Simulation summary

Fr-Tl-In compound FrTl2In (P21/m, #11), neutral missing Tl atom (site 2 of 2), 32-atom cell, chemical potentials of the pure elements; DFT (PBEsol); defect formation energy 0.41 eV
SnPt3S8 (P2/m), sheet, 3 layers; HSE06+D3; EA 4.51 eV
(010)-oriented ZnCd4Se2Te3 surface (Imm2, #44), 6.6 Å slab; r2SCAN meta-GGA; E_surf 0.33 J/m²
TaRhCo4 (F-43m), Ni substituting for Co, 1 in 16; rVV10 (remark: doubtful); M_tot per cell 21.45 Bohr magnetons
molybdenum manganese aluminum carbide Mo3MnAl2C2 (P3m1, #156); r2SCAN meta-GGA; volume 12.8 Å^3/atom
Pd-Au compound PdAu3 (P63/mmc, #194), (10-10) face, 9.8 Å slab; optB86b-vdW (remark: doubtful: it includes the strain energy of another functional's geometry); E_surf 1.27 J/m²
magnesium iodide (R-3m, #166), sheet, 1-layer slab; r²SCAN+rVV10; electron effective mass 0.39 mₑ
GeSbTe (Pnna, #52), sheet, 2 monolayers; rVV10; ionisation energy 5.04 eV
magnesium cadmium mercury telluride Mg2Cd2HgTe5 (Imm2, #44), (100) face, 4.6 Å slab; r2SCAN meta-GGA; theoretical direct band gap 2.496 eV
Pd-Al compound Pd5Al2 (P-1, #2); vdW-DF3-opt1; DOS within ~0.4 eV of EF 0.395 states/eV per atom
lanthanum iridium oxide La5Ir2O12 (C2/m, #12), neutral missing O atom (site 1 of 4), 38-atom cell, chemical potentials of the pure elements; HSE06 hybrid DFT (remark: doubtful: it includes the strain energy of another functional's geometry); defect formation energy 3.12 eV
europium cobalt phosphide EuCo2P2 (I4/mmm, #139), Ni substituting for Co, site fraction 1/10; DFT (PBEsol); unit-cell edge length a 3.808 Å; lattice constant c 9.652 Å; mean dopant–neighbour distance over the 4 closest atoms 2.256 Å; ΔV_atom/V_atom 0.026 %
yttrium rhodium germanide YRhGe (Pnma, #62), neutral Ge-on-Rh antisite defect, 24-atom cell, chemical potentials of the pure elements; PET-OMAD-S (machine-learned potential); defect formation energy 1.20 eV
Hf-Zr-Ag compound HfZrAg (P4/mmm, #123), (110) face, 4.5 Å slab; HSE06 hybrid DFT; work function 3.92 eV
gallium telluride Ga7Te10 (R32, #155), C substituting for Ga (site 1 of 3), site fraction 1/14; DFT-LDA (remark: doubtful); M_tot per cell 0.208 Bohr magnetons; largest on-site spin moment 0.036 Bohr magnetons
CsCl-type PdMn, Li substituting for Pd, site fraction 1/16; DFT (PBEsol); unit-cell edge length a 3.049 Å; mean dopant–neighbour distance over the 8 closest atoms 2.636 Å; ΔV_atom/V_atom -0.136 %